DFT results

lead(II) oxide, 2D slab, on the lattice of SnO
functional: PBEsol
ionization potential: 4.97 eV

Ge<sub>2</sub>SSe (Pmn2<sub>1</sub>), -0.5% uniaxial strain along [100]
functional: rev-vdW-DF2
energy relative to the unstrained cell: 0.023 meV/atom
uniaxial stress, positive in tension: -0.221 GPa

AlB<sub>5</sub>P<sub>6</sub> (Cm), +1.6% uniaxial strain along [100]
functional: PBE
electron effective mass: 0.34 m_e

Ga<sub>5</sub>AlN<sub>6</sub> (P3m1), -0.5% biaxial strain in the (0001) plane
functional: PBEsol+D3(BJ)
electron effective mass: 0.19 m_e

HgMg<sub>3</sub>S<sub>4</sub> (P3m1)
functional: SevenNet-0 (machine-learned potential)
formation energy: -1.08 eV/atom

TaNb2C3 (P-3m1), +1.6% biaxial strain in the (0001) plane
functional: PBE
density of states within about 0.2 eV of the Fermi level: 0.355 states/eV per atom
energy relative to the unstrained cell: 9.761 meV/atom
mean in-plane stress, positive in tension: 8.911 GPa

BeAg4O6 (R-3m)
functional: SevenNet-l3i5 (machine-learned potential)
remark: without LO-TO splitting
highest zone-center phonon: 544 cm-1

NiAs-type chromium monotelluride, +0.75% shear strain between [11-20] and [0001]
functional: PBE
magnetic moment: 1.92 μB/atom
experimental value: unstrained CrTe (P63/mmc): saturation moment per atom = 1.2 μB

barium indium tantalate (P4/mmm), -1.5% biaxial strain in the (110) plane
functional: PBE
electron effective mass: 0.44 m_e

Be3ZnO4 (Amm2)
functional: HSE06
calculated smallest direct gap: 5.532 eV

InAlN2 (Pna21), -1% uniaxial strain along [010]
functional: r2SCAN
hole mass (harmonic mean over directions): 0.722 m_e
energy relative to the unstrained cell: 0.993 meV/atom
uniaxial stress, positive in tension: -2.350 GPa

rock-salt hafnium nitride (Fm-3m)
functional: PBE+SOC
density of states within about 0.2 eV of the Fermi level: 0.309 states/eV per atom
mean Fermi velocity: 10.47 10⁵ m/s